PtSnTe (P213) by r²SCAN with spin-orbit coupling -> r²SCAN spin-splitting energy ΔE at the VBM 53 meV, CB-edge spin splitting Δc from r2SCAN 27 meV, valley splitting Δv of the valence band edge at the r²SCAN level 53 meV
Rb2Cu2TiSe4 (P42/mcm, tetragonal) by GGA-PBE -> mean atomic volume 26.6 Å³ per atom